First-principles data

HfTaC2 in #123 was studied in DFT-r2SCAN, where its V/N equals 12 Å³ per atom.

Within GW (G0W0@LDA), tetragonal PbTiO3 (+1.5% uniaxial strain along [110]) is found to have a computed smallest valence-to-conduction band gap at the same k-point of 4.467 eV.

Within DFT-PBE, MgLu4Pd2Zn in #166 (-1.2% biaxial strain in the (0001) plane) is found to have a N(E) within ~0.2 eV of EF of 0.523 states/eV per atom, a strain energy per atom of 2.461 meV atom⁻¹ and a mean in-plane normal stress in the tension-positive convention of -1.580 GPa.

Ba2FeNbO6 in #123 was studied in DFT-PBE, where its V/N equals 14 Å³ per atom.